Computed values

Cu$_{3}$(OH)$_{2}$F$_{4}$ (No. 14) by r2SCAN+U -> electrons per atom (filled shells, Cu 3d) 9.1, band centre from the valence band top (filled shells, Cu 3d) -2.85 eV, electrons per atom (filled shells, O 2p) 5.1, band centre from the valence band top (filled shells, O 2p) -3.73 eV, electrons per atom (filled shells, H 1s) 0.3, band centre from the valence band top (filled shells, H 1s) -6.38 eV
Y$_{4}$NiSe$_{2}$S (No. 10) by r2SCAN (remark: metallic, and in good metals electrons carry most of the heat) -> bulk over shear modulus 1.76, longitudinal sound speed 4.94 km/s, transverse sound speed 2.81 km/s, mean sound speed 3.12 km/s, Debye temperature 327 K, minimum lattice thermal conductivity 0.73 W/(m K)
SrAs$_{2}$O$_{4}$ (No. 12) by r2SCAN+rVV10 -> field gradient Vzz (Sr) 3.86 ×10²¹ V/m², field gradient's asymmetry (Sr) 0.93, quadrupole coupling size (Sr) 28.5 MHz, highest NQR line (Sr) 4.40 MHz
MnIr5 (Cmmm) by r2SCAN -> site moments (Mn) 3.40 μB
EuPdH3 (Pm-3m) by r2SCAN -> absorption of a small sphere in water (400 to 700 nm) 31 μm²/μm³, absorption of a small sphere in water (700 to 1350 nm) 19 μm²/μm³
CuSi$_{64}$ (No. 166) by r2SCAN -> mean Bader basin volume (Cu) 13.5 Å³, mean Bader basin volume (Si) 20.1 Å³
VWMn$_{2}$ (No. 123) by r2SCAN -> site moments (V) -1.79 μB, site moments (W) -0.61 μB, site moments (Mn) 2.40 μB
Rb$_{2}$MgHgF$_{6}$ (No. 225) by r2SCAN -> shear modulus 26.3 GPa, Young's modulus 69.9 GPa, Poisson ratio 0.33, density 5.40 g/cm³, hydrostatic bulk modulus 67.9 GPa, universal anisotropy index 0.14
Ag$_{4}$Zn (No. 87) by r2SCAN -> elastic constant (C16) -16.6 GPa
Ti$_{5}$Mn$_{4}$Ga (No. 123) by r2SCAN -> electrons per atom (filled shells, Ga 4p) 2.6, band centre from the Fermi level (filled shells, Ga 4p) -2.97 eV
Ni7AlAs2Te2 (I4/mmm) by r2SCAN -> permittivity at 633 nm (ε1) -11, permittivity at 633 nm (ε2) 18
Rh$_{3}$GaAl$_{2}$ (No. 123) by r2SCAN -> colour CIELAB (L*) 71, colour CIELAB (a*) 3, colour CIELAB (b*) -1, colour CIELAB (C*) 4
Na$_{4}$PuO$_{4}$ (No. 12) by r2SCAN -> mean electron mass 0.96 m_e
Pr$_{3}$Si$_{2}$O$_{8}$Cl (No. 15) by r2SCAN -> bulk modulus 114 GPa
Sr2LaF8 (Immm) by r2SCAN -> electrons per atom (filled shells, La 5d) 0.9, band centre from the valence band top (filled shells, La 5d) -2.15 eV, electrons per atom (filled shells, La 4f) 0.2, band centre from the valence band top (filled shells, La 4f) -1.28 eV, electrons per atom (filled shells, F 2p) 5.6, band centre from the valence band top (filled shells, F 2p) -1.47 eV
CdHPO$_{3}$ (No. 148) by r2SCAN -> bulk over shear modulus 2.80, longitudinal sound speed 4.81 km/s, transverse sound speed 2.37 km/s, mean sound speed 2.66 km/s, Debye temperature 342 K, minimum lattice thermal conductivity 0.99 W/(m K)